At the PBEsol ΔSCF on r2SCAN+rVV10 geometries level, a W atom (bonded to 5 Cl, and to 3 Ru of the surface) of intact adsorbed WCl5 on clean Ru(0001) (coverage 0.99 per nm²) (remark: not checked against measurements; at best metastable, as a reacted form is lower; about the mean of a spin-split line; less sure for a transition metal in a compound) shows a ΔEB(W 4f7/2) relative to W bound to 6 F in WF6(g), with the adsorbate-free work function φ added to the Fermi-referenced EB of -8.01 eV.